Simulation summary

## Cs4TlNbBr12 [R-3m]
PBE results
ρ_calc: 4.052 g/cm^3
average nearest-neighbour interatomic distance: 2.898 Å
unit-cell parameter a: 8.026 Å
lattice constant c: 39.40 Å
average Tl-site bond length (6 nearest neighbors): 2.810 Å

## O6SW, sheet
PBEsol results
average nearest-neighbour interatomic distance: 1.644 Å
vertical distance between the top and bottom atoms: 7.944 Å
unit-cell parameter a: 3.106 Å
cell length b: 3.937 Å
average S-site bond length (5 nearest neighbors): 1.922 Å